Calculated properties

* amorphous SiO2 with 4.1 OH per nm², TiCl4 adsorbed on a full inhibitor layer of bis(dimethylamino)dimethylsilane (bound by SiMe2(NMe2)2 + H* → SiC4H12N* + C2H7N; 2.1 per nm²), less one molecule per cell,, 1.45 nm² cell, gas at 10 Pa: transition-state theory on rev-vdW-DF2//r2SCAN+rVV10 (remark: not checked against measurements; one patch of a glass that a learned potential made; the reference layer relaxed to a lower form; the slab has a lower form; with estimated vibrations) log10 of the equilibrium site occupancy (fraction of sites) by the intact molecule at 250 °C, neglecting reactions -10.1